Calculated properties

DD-r2SCAN gives S incorporated on the O sublattice adjacent to an O vacancy in baddeleyite-type HfO2 (O sites: CN = 3 to Hf, d_avg = 2.08 Å, and CN = 3 to Hf, d_avg = 2.08 Å, M = 1 μB (q = +3), 0 μB (q = +2), metastable at q = +3) (remark: it has rearranged away from the named sites; one charge is never the lowest (negative U); the host also self-traps holes; such values missed their lab check) a vertical emission energy for radiative capture of a hole by the defect in charge state +2 of 0.10 eV and a vertical excitation energy from the VBM to the defect level, initial charge state +3 of 2.42 eV.

HSE06 gives C incorporated on the O sublattice adjacent to interstitial Li in alpha-quartz SiO2 [P3221] (overall spin moment 2 μB when the defect charge is +1, 1 μB when it is 0, metastable arrangement when it is +1) (remark: a lower electronic state was found; the pair isn't bound at some charges; such energies were too low in their lab check) a vertical photoluminescence energy for electron capture at charge +1 of 4.60 eV, a vertical photoionisation energy for electron release from charge state 0 of 7.40 eV, a vertical emission energy for radiative capture of a hole by the defect in charge state 0 of 0.43 eV and a vertical excitation energy from the VBM to the defect level, initial charge state +1 of 3.23 eV.